First-principles data

FeCoPdNi in Pmmm, -1.5% uniaxial strain along [010] by BLYP -> near-Fermi-level density of states (DOS, window half-width ≈ 0.2 eV) 0.704 states/eV per atom, spin polarization near the Fermi level -62.56 %, max. atomic spin moment ms 2.901 Bohr magnetons
hexagonal FeS in P63/mmc, no. 194 by GGA-PBE -> E_f -0.2 eV/atom; vs expt.: FeS (α, P-62c): formation enthalpy -100 kJ/mol (298 K)
TaNb3P4 in Pmm2 by PBE0 -> theoretical energy band gap 0.0 eV
cubic Ge3N4 in Fd-3m, no. 227, lattice parameters set to Si3N4 values by HSE06@PBE -> theoretical energy band gap 4.1 eV
orthorhombic CrNbSn in Ima2, no. 46 by GGA-PBE -> net spin moment 0.5 Bohr magnetons per atom
trigonal Co2NiRu3 in P-3m1, no. 164 by GGA-PBEsol -> E_f 0.3 eV/atom
monoclinic Al3GaO6 in Cm, no. 8, -3% equibiaxial strain in (010) by GGA-PBEsol (remark: doubtful) -> harmonic mean of the directional hole effective masses 3.924 mₑ
rhombohedral FPSbTl in R3m, no. 160 by rev-vdW-DF2 -> E_f -0.8 eV/atom